When ZrHf5Mg3N3 in Cm, monoclinic is calculated with PET-OMAD-S (machine-learned potential), the mean atomic volume is 16.8 Å3/atom.
We ran PBEsol+D3 on Li2Mg2SbAs in P4mm and found that its mean atomic volume is 21.3 Å3/atom.